* gaseous Pt(CH3O)F5: r2SCAN-D4//ωB97X-D3(BJ) (remark: the singlet is spin-contaminated, so the true gap may be twice this; a species has a lower, rearranged form; strong spin-orbit coupling is left out) singlet–triplet splitting E(S) − E(T) 8.6 kJ/mol
* gaseous Mo(SiCl3)I3: r2SCAN-D4//ωB97X-D3(BJ) (remark: the singlet is spin-contaminated, so the true gap may be twice this) singlet–triplet splitting E(S) − E(T) 34.7 kJ/mol